We ran GFN1-xTB (tight binding) on alpha-Si₃N₄ (-1% uniaxial strain along [1-100]) (remark: doubtful: it includes the strain energy of another functional's geometry) and found that its energy relative to the unstrained cell is 6.714 meV/atom.
When AgCoO₂ [R-3m] (+1.5% uniaxial strain along [0001]) is calculated with PBE+U, the energy relative to the unstrained cell is 2.668 meV/atom and the uniaxial stress, positive in tension is 5.207 GPa.
We ran PBE+D3(BJ) on WMoS₄ [P-6m2] (+1.5% biaxial strain in the (0001) plane) and found that its energy relative to the unstrained cell is 6.927 meV/atom and its mean in-plane stress, positive in tension is 4.153 GPa.
We ran PET-OMat-S (machine-learned potential) on MnFeNi2 [I-4m2] (-1.5% uniaxial strain along [100]) (remark: not the ground state) and found that its energy relative to the unstrained cell is 1.051 meV/atom and its uniaxial stress, positive in tension is -1.875 GPa.
When PdNi₅Al₆ [C2/m] (+0.75% biaxial strain in the (010) plane) is calculated with SevenNet-l3i5 (machine-learned potential), the energy relative to the unstrained cell is 0.357 meV/atom and the mean in-plane stress, positive in tension is 0.629 GPa.
We ran GFN1-xTB (tight binding) on Ga₂AlAs₃ [I-4m2] (+2% biaxial strain in the (001) plane) and found that its energy relative to the unstrained cell is 4.289 meV/atom and its mean in-plane stress, positive in tension is 1.401 GPa.
When WMoS₂Se₂ [Pm] (+2% biaxial strain in the (001) plane) is calculated with r2SCAN+D3(BJ), the energy relative to the unstrained cell is 11.83 meV/atom and the mean in-plane stress, positive in tension is 4.909 GPa.
We ran PET-OMat-S (machine-learned potential) on NdS [Fm-3m] (-2% biaxial strain in the (001) plane) and found that its energy relative to the unstrained cell is 14.14 meV/atom and its mean in-plane stress, positive in tension is -5.043 GPa.
When LaLuO₃ [P3m1] (+2% uniaxial strain along [0001]) is calculated with r²SCAN, the energy relative to the unstrained cell is 1.786 meV/atom and the uniaxial stress, positive in tension is 2.284 GPa.
We ran r²SCAN on Fe₂S₃ [R-3c] (+3% uniaxial strain along [0001], other dimensions held) and found that its energy relative to the unstrained cell is 7.640 meV/atom and its uniaxial stress, positive in tension is 5.632 GPa.
We ran SevenNet-l3i5 (machine-learned potential) on Mg₂CdZnO₄ [P4/mmm] (+3% biaxial strain in the (001) plane) and found that its energy relative to the unstrained cell is 12.99 meV/atom and its mean in-plane stress, positive in tension is 5.849 GPa.
We ran optB88-vdW on SnGeBi₂Te₅ [R3m] (+1.5% shear strain between [1-100] and [0001]) and found that its energy relative to the unstrained cell is 0.205 meV/atom and its shear stress is 0.111 GPa.
When La₂Y₃LuO₉ [Cm] (-3% biaxial strain in the (100) plane) is calculated with SevenNet-0 (machine-learned potential), the energy relative to the unstrained cell is 19.45 meV/atom and the mean in-plane stress, positive in tension is -7.037 GPa.
When LaVO₃ [R-3c] (+4.5% shear strain between [11-20] and [1-100]) is calculated with GGA-PBEsol (remark: doubtful: the cell may not be fully relaxed), the energy relative to the unstrained cell is 5.674 meV/atom and the shear stress is 3.435 GPa.
When Pt₃S₂Se₄ [Cm] (+2% uniaxial strain along [001], other dimensions held) is calculated with DFT-LDA, the energy relative to the unstrained cell is 2.494 meV/atom and the uniaxial stress, positive in tension is 2.430 GPa.
When Ga3AlAs4 [Pmm2] (+2% uniaxial strain along [100]) is calculated with GGA-PBEsol, the energy relative to the unstrained cell is 2.954 meV/atom and the uniaxial stress, positive in tension is 2.116 GPa.
We ran r²SCAN on GeSi₃ [P-4m2] (+3.6% biaxial strain in the (100) plane) and found that its energy relative to the unstrained cell is 33.73 meV/atom and its mean in-plane stress, positive in tension is 6.873 GPa.
We ran PET-OMAD-S (machine-learned potential) on Pb₂Sn₂SeSTe₂ [Pm] (+0.5% biaxial strain in the (001) plane) and found that its energy relative to the unstrained cell is 0.263 meV/atom and its mean in-plane stress, positive in tension is 0.291 GPa.
When Ba₂TiSnO₆ [Amm2] (+1% uniaxial strain along [001]) is calculated with GGA-PBE, the energy relative to the unstrained cell is 0.605 meV/atom and the uniaxial stress, positive in tension is 1.632 GPa.
When W₄S₇Se [P3m1] (+1.6% biaxial strain in the (0001) plane) is calculated with GFN1-xTB (tight binding), the energy relative to the unstrained cell is 6.264 meV/atom and the mean in-plane stress, positive in tension is 3.534 GPa.
We ran rev-vdW-DF2 on Ge2As2Te5 [P-3m1] (+1.6% biaxial strain in the (0001) plane) and found that its energy relative to the unstrained cell is 3.732 meV/atom and its mean in-plane stress, positive in tension is 1.319 GPa.
When YFe3 [R-3m] (-2.4% biaxial strain in the (0001) plane) is calculated with SevenNet-l3i5 (machine-learned potential), the energy relative to the unstrained cell is 8.568 meV/atom and the mean in-plane stress, positive in tension is -3.796 GPa.
When rutile TiO₂ (+3% biaxial strain in the (110) plane) is calculated with Buckingham (force field), the energy relative to the unstrained cell is 29.86 meV/atom and the mean in-plane stress, positive in tension is 14.70 GPa.
We ran GGA-PBEsol on Si₃GeSn₂ [Imm2] (-1% uniaxial strain along [010]) and found that its energy relative to the unstrained cell is 0.925 meV/atom and its uniaxial stress, positive in tension is -1.123 GPa.